DFT results

monolayer graphene in vacuum, one impact of a neutral 50 eV Ar atom, incident along the normal, on a line that passes 0.76 Å from C at the top and 0.86 Å from C at the top, slab at 0 K
functional: r2SCAN molecular dynamics
remark: one trajectory, not a mean
minimum over time of the distance from the projectile to the nearest C atom: 1.42 Å
largest kinetic energy acquired by a recoiling C atom of the target: 7.56 eV